Calculated properties

Compound; Case; Functional; Remark; Result
O45.45Si36.36N18.18 glass; carbon substituting for oxygen, mean over sites; HSE06; "this method failed its lab check in oxides; a learned potential made the glass; HSE06 spreads holes too much in silica"; "effective correlation energy U_eff at q = +1 1.12 eV; effective correlation energy U_eff at q = 0 1.03 eV; effective correlation energy U_eff at q = -1 1.24 eV"
O66.67Ti33.33 glass; antimony substituting for titanium, mean over sites; HSE06; "this method failed its lab check; a learned potential made the glass"; effective correlation energy U_eff at q = 0 -1.35 eV
O66.67Hf16.67Si16.67 glass; electrons trapped by the film itself, mean over sites; HSE06; "this method failed its lab check; a learned potential made the glass"; effective correlation energy U_eff at q = -1 -0.14 eV
O60In40 glass; nickel substituting for indium, mean over sites; HSE06; "this method failed its lab check; a learned potential made the glass"; effective correlation energy U_eff at q = 0 0.44 eV
amorphous SiO2; interstitial N, mean over sites; HSE06; "this method failed its lab check; a learned potential made the glass; HSE06 spreads holes too much in silica"; "effective correlation energy U_eff at q = 0 2.56 eV; effective correlation energy U_eff at q = -1 1.17 eV"
O60Al40 glass; vanadium substituting for aluminum, mean over sites; HSE06; "this method failed its lab check; a learned potential made the glass"; "effective correlation energy U_eff at q = +1 1.50 eV; effective correlation energy U_eff at q = 0 2.28 eV"
O60Y40 glass; silver interstitial defect, mean over sites; HSE06; "this method failed its lab check; a learned potential made the glass"; "effective correlation energy U_eff at q = +2 0.26 eV; effective correlation energy U_eff at q = +1 2.80 eV; effective correlation energy U_eff at q = 0 -0.45 eV"
O66.67Zr33.33 glass; silver substituting for zirconium, mean over sites; HSE06; "this method failed its lab check; a learned potential made the glass"; effective correlation energy U_eff at q = -2 0.40 eV
O63.64Zr18.18Al18.18 glass; cobalt substituting for aluminum, mean over sites; HSE06; "this method failed its lab check; a learned potential made the glass"; "effective correlation energy U_eff at q = 0 1.37 eV; effective correlation energy U_eff at q = -1 2.70 eV"
Si40N40O20 glass; carbon substituting for silicon, mean over sites; HSE06; "this method failed its lab check in oxides; a learned potential made the glass"; effective correlation energy U_eff at q = -1 -0.82 eV
amorphous MgAl2O4; interstitial B, mean over sites; HSE06; "this method failed its lab check; a learned potential made the glass"; effective correlation energy U_eff at q = +2 -1.16 eV
O66.67Ge33.33 glass; fluorine substituting for oxygen, mean over sites; HSE06; "this method failed its lab check; a learned potential made the glass"; effective correlation energy U_eff at q = 0 -0.20 eV
amorphous La2Si2O7; interstitial H, mean over sites; HSE06; "this method failed its lab check; a learned potential made the glass"; effective correlation energy U_eff at q = 0 -2.98 eV
O66.67Hf33.33 glass; hafnium vacancy defect, mean over sites; HSE06; "this method failed its lab check; a learned potential made the glass"; effective correlation energy U_eff at q = -3 -0.76 eV
O75W25 glass; sulfur substituting for oxygen, mean over sites; HSE06; "this method failed its lab check; a learned potential made the glass"; effective correlation energy U_eff at q = +1 -1.05 eV
O62.5Al25Si12.5 glass; copper substituting for aluminum, mean over sites; HSE06; "this method failed its lab check; a learned potential made the glass; HSE06 spreads holes too much in silica; only 3 of 6 sites gave a value"; effective correlation energy U_eff at q = -1 2.69 eV